Computed values

When gaseous SiMe2(OH)2 (name: dihydroxydimethylsilane) is calculated with ωB97M-V without VV10//ωB97X-D3(BJ), the dipole moment is 0.28 D.
When gaseous Ge(iPr)Cl3 (name: trichloro(isopropyl)germane) is calculated with ωB97M-V without VV10//ωB97X-D3(BJ), the dipole moment is 3.11 D.
We ran PBE0-D3(BJ) on gaseous [AlCl2(NEt2)]2 and found that its dipole moment is 1.39 D, its HOMO energy is -8.27 eV, its theoretical HOMO-LUMO gap is 7.86 eV, its zero-point energy is 763.0 kJ/mol, its standard entropy at 298 K is 635 J/(mol K) and its harmonic wavenumber of the strongest infrared band is 644 cm-1.
We ran PBE0-D3(BJ) on gaseous AlMe2(NEtMe) and found that its dipole moment is 0.22 D, its HOMO energy is -6.13 eV, its theoretical HOMO-LUMO gap is 5.76 eV, its zero-point energy is 477.3 kJ/mol, its standard entropy at 298 K is 441 J/(mol K) and its harmonic wavenumber of the strongest infrared band is 1224 cm-1.
We ran ωB97X-D3(BJ) on gaseous Rh(cod)Cp (cod: 1,5-cyclooctadiene) and found that its dipole moment is 0.19 D.
We ran scalar-relativistic r²SCAN on an isolated neutral Mn–Ag atom pair (lowest electronic state found, positive if the Ag end is positive) and found that its dipole moment (0.6 Å apart) is -1.77 D, its dipole moment (0.7 Å apart) is -1.65 D, its dipole moment (0.8 Å apart) is -1.75 D, its dipole moment (0.9 Å apart) is -1.90 D, its dipole moment (1 Å apart) is -1.93 D and its dipole moment (1.1 Å apart) is -1.64 D.
When gaseous Cu(C10H19N2)2 (C10H19N2 has SMILES C[N-]C(C)=CC(C)=NCC(C)C) (from the crystal with space group C2/c, 2 formula units per primitive cell) is calculated with rev-vdW-DF2, the dipole moment is 0.46 D and the mean Cu-N bond length is 1.961 Å.
We ran ωB97M-V without VV10//ωB97X-D3(BJ) on gaseous SnF4(PMe3) (name: tetrafluoro(trimethylphosphine)tin) and found that its dipole moment is 9.20 D.
We ran PBE0-D3(BJ) on gaseous [InH2(NH2)]2 and found that its dipole moment is 0.03 D, its HOMO energy is -7.57 eV, its theoretical HOMO-LUMO gap is 6.76 eV, its zero-point energy is 206.5 kJ/mol, its standard entropy at 298 K is 367 J/(mol K) and its harmonic wavenumber of the strongest infrared band is 1820 cm-1.
We ran scalar-relativistic r²SCAN on an isolated neutral F–Sn atom pair (lowest electronic state found, positive if the Sn end is positive) and found that its dipole moment (0.2 Å apart) is -1.99 D, its dipole moment (0.25 Å apart) is -2.50 D, its dipole moment (0.3 Å apart) is -2.97 D, its dipole moment (0.35 Å apart) is -3.68 D, its dipole moment (0.4 Å apart) is 1.02 D and its dipole moment (0.45 Å apart) is 1.58 D.
We ran PBE0-D3(BJ) on gaseous Hf(NMe2)3(OSiMe3) and found that its dipole moment is 0.31 D, its HOMO energy is -5.94 eV, its theoretical HOMO-LUMO gap is 5.58 eV, its zero-point energy is 940.9 kJ/mol, its standard entropy at 298 K is 723 J/(mol K) and its harmonic wavenumber of the strongest infrared band is 986 cm-1.
We ran ωB97M-V without VV10//ωB97X-D3(BJ) on gaseous VO2 (name: vanadium dioxide) and found that its dipole moment is 5.93 D.
When gaseous SbEt is calculated with PBE0-D3(BJ), the dipole moment is 1.00 D, the HOMO energy is -5.94 eV, the theoretical HOMO-LUMO gap is 3.47 eV, the zero-point energy is 168.8 kJ/mol, the standard entropy at 298 K is 307 J/(mol K) and the harmonic wavenumber of the strongest infrared band is 3034 cm-1.
When an isolated neutral Si–Rh atom pair (lowest electronic state found, positive if the Rh end is positive) is calculated with scalar-relativistic r²SCAN, the dipole moment (1.1 Å apart) is -2.45 D, the dipole moment (1.2 Å apart) is -2.03 D, the dipole moment (1.3 Å apart) is -1.43 D, the dipole moment (1.4 Å apart) is -0.88 D, the dipole moment (1.5 Å apart) is -0.42 D and the dipole moment (1.6 Å apart) is -0.06 D.
When an isolated neutral Sc–Ag atom pair (lowest electronic state found, positive if the Ag end is positive) is calculated with scalar-relativistic r²SCAN, the dipole moment (1.2 Å apart) is -5.30 D, the dipole moment (1.3 Å apart) is -3.77 D, the dipole moment (1.4 Å apart) is -4.04 D, the dipole moment (1.5 Å apart) is -0.64 D, the dipole moment (1.6 Å apart) is -0.87 D and the dipole moment (1.8 Å apart) is -1.18 D.
When gaseous Ga(NEtMe)3 (name: tris(ethylmethylamido)gallium) is calculated with ωB97M-V without VV10//ωB97X-D3(BJ), the dipole moment is 0.27 D.